DFT results

crystal & case & method & remark & result \\
\hline
amorphous In-Zn-O with In:Zn = 1:1 & O atom (bonded to 3 In; 2.89 Å from the defect) at interstitial H (charge -1; as a hydroxyl; nearest metals Zn at 2.0 Å, In at 2.4 Å, In at 2.7 Å, In at 2.7 Å and In at 3.0 Å) & r2SCAN & not checked against measurements; a learned potential made the glass; metals trap two of the electrons, and in HSE06 such forms are almost never as stable as charge +1; without the cell's charged background, about 0.2 eV higher per unit of positive charge; with the core hole its sign may differ & O 1s BE shift (initial state only) vs. mean O BE of the defect-free film -0.33 eV; O 1s binding energy shift without final-state effects, relative to the same atom in the absence of the defect 0.11 eV \\
the gas-phase dissociative ionization e⁻ + TiEtCl → TiCl + C2H5⁺ + 2 e⁻ & - & CCSD(T)//ωB97X-D3(BJ) & not checked against measurements & reaction threshold energy from thermochemistry at 0 K 10.79 eV \\
ZB indium monophosphide & bismuth dopant on a phosphorus site (Bi$_{\mathrm{P}}$), charge state q = 0 & PBEsol & - & d(Bi–In) for the 4 closest In atoms 2.79 Å; k$_{stretch}$(Bi–In) for the 4 nearest In atoms 6.2 eV/Å² \\
cyclo[CCHCHCHCH]* + O* → cyclo[CCCHCHCH]* + OH* on Ru(10$\bar{1}$1) & - & rev-vdW-DF2 & this method missed its lab check & E$_{a}$ relative to separately adsorbed reactants 1.53 eV \\
hydroxylated monoclinic HfO2(-111), with 2.3 terminal OH and 2.3 bridging OH per nm² & reaction O-H* + O-HfCl3* → (O)2HfCl2* + HCl (later ligand exchange; following O-H* + HfCl4 → O-HfCl3* + HCl; the grafted Hf is bonded to two O and one OH of the surface), 1.31 nm² cell & transition-state theory on rev-vdW-DF2//r2SCAN+rVV10 & r2SCAN+rVV10 missed its lab check on barriers; the products lie above the transition state & log10[k(100 °C)/s⁻¹] -4.0; log10[k(200 °C)/s⁻¹] -0.3; log10[k(300 °C)/s⁻¹] 2.2; log10[k(400 °C)/s⁻¹] 3.9 \\
dissociation of adsorbed SiFN(CH$_{3}$)$_{2}$ into adsorbed N(CH$_{3}$)$_{2}$ and SiF on the Si-terminated NbSi$_{2}$(10$\bar{1}$2) surface & - & harmonic transition-state theory on optB88-vdW//rev-vdW-DF2 & the same calculation in rev-vdW-DF2 missed its lab check on barriers; the barrier may be too low, as DFT didn't follow the whole path & log10(k$_{f}$/s⁻¹) at 200 °C 10.0; log10(k$_{f}$/s⁻¹) at 300 °C 10.5; log10(k$_{f}$/s⁻¹) at 400 °C 11.0; log10 of the reverse reaction rate per site in s⁻¹ at unit coverages and 300 °C 7.5 \\
β-trisilicon tetranitride & gallium dopant on a silicon site (Ga$_{\mathrm{Si}}$), charge-state-specific ground-state geometry & r2SCAN & not checked against measurements & relaxation volume for q = -1, E$_{F}$ at the VBM 6.6 Å^3; relaxation volume for q = -1, E$_{F}$ at the CBM 4.3 Å^3; strain derivative of the defect formation energy, dE_f/dε, for biaxial tension in the (001) plane, q = -1, E$_{F}$ at the VBM -150 meV/%; lowest slope of formation energy vs. tensile strain among defect orientations, uniaxial stress along [100], charge -1, Fermi level at the valence band maximum -56 meV/%; max ∂E$_{form}$/∂ε for [100] uniaxial stress, tension positive, maximum taken over orientations, charge state q = -1, ε$_{F}$ = VBM -24 meV/% \\
AlH(C$_{2}$H$_{5}$)(CH$_{3}$)···Zn(C$_{2}$H$_{5}$)(CH$_{3}$) product complex formed by gas-phase ligand exchange between AlH(CH$_{3}$)$_{2}$ and Zn(C$_{2}$H$_{5}$)$_{2}$ & singlet state & PW6B95-D3(BJ)//ωB97X-D3(BJ) & not checked against measurements & ΔH(298 K) relative to separated reactants -91.5 kJ mol⁻¹ \\
tetragonal (P42/nmc) ZrO$_{2}$:Nd with Nd at a cation-site fraction of 6.25% and compensating V_O at an O-site fraction of 1.56% & fully relaxed Zr$_{30}$Nd$_{2}$O$_{63}$ supercell, one special quasi-random structure & LDA & not checked against measurements & short lattice constant of the pseudocubic cell 5.058 Å; median of the three pseudocubic lattice parameters 5.083 Å; maximum pseudocubic lattice parameter 5.098 Å \\
HfCl$_{4}$ on an otherwise clean Pd(111) surface & molecular adsorbate, areal density 0.95 nm⁻² & vdW-DF2 & - & minimum Hf-Pd distance between adsorbate Hf and surface Pd 2.95 Å \\
freestanding Hf$_{0.5}$Zr$_{0.5}$O$_{2}$ membrane with (101) faces and 6 cation layers, derived from the tetragonal P42/nmc polymorph & indexed on a 3.6 × 3.6 × 5.2 Å cell, Hf and Zr in alternate planes, bare, doped with 2 La for Hf and 1 O vacancy per 45 Å² cell, dopants in the second cation layer & LDA on r2SCAN+rVV10 geometries & the same calculation in r2SCAN+rVV10 missed its lab check; the doped film is only metastable; includes the doped film's leaving its phase with the dopants in the middle & segregation energy E$_{seg}$ relative to the centre of the film (negative if favourable) -0.157 eV per La \\
interstitial hydrogen near the interface between SiO$_{2}$ and Si(111) & 2.0 Å inside a-SiO$_{2}$ from interface 2, coordinated by 1 O (q = +1) or 1 H (q = -1) & r2SCAN & one site in one model; shallow levels aren't counted; the defect moves or rebonds away from this site & equilibrium charge state at E$_{F}$ = E$_{VBM}$ of Si 1 e; stable charge state with the Fermi level at the conduction band minimum of Si -1 e \\